Computed values

Compound, Symmetry, Theory, Remark, Result
Ba4PTe2I, I4/mmm, PBEsol, without LO-TO splitting, top zone-centre optical mode 224 cm^-1
ordered In₀.₆Al₀.₄As, R3m, DD-r2SCANH, -, theoretical bandgap energy 1.1 eV